First-principles data

With r²SCAN+U, we obtain for Ba7Fe7F34 (space group C2/m, no. 12) a nearest-neighbour Fe–F distance of 1.91 Å and a nearest-neighbour Ba–F distance of 2.60 Å.